Simulation summary

According to Boltzmann equation in r2SCAN, Mg4Nb2O9 (P-3c1) has an off-diagonal fraction κOD/κL at 300 K (BTE, r2SCAN) of 8.00 %, a lattice thermal conductivity anisotropy ratio κ_max/κ_min at 300 K (BTE, r2SCAN) of 1.08, a r2SCAN BTE phonon thermal conductivity κph in the direction of poorest heat conduction at 300 K of 7.43 W m-1 K-1, a r2SCAN Boltzmann-equation mean phonon linewidth relative to frequency at 300 K of 1.80 %, an orientation-averaged phonon thermal conductivity at 300 K from r²SCAN Boltzmann transport calculations of 7.61 W m-1 K-1 and a r2SCAN orientationally averaged lattice thermal conductivity κ_lat for 20 nm grains at 300 K of 2.99 W m-1 K-1.

According to r2SCAN, BaMoTeO5F2 (P21/c) has a net magnetic moment μ of 0.00 Bohr magnetons per atom.